1. PON (Pca2_1): r2SCAN meta-GGA volume 12.3 Å³/atom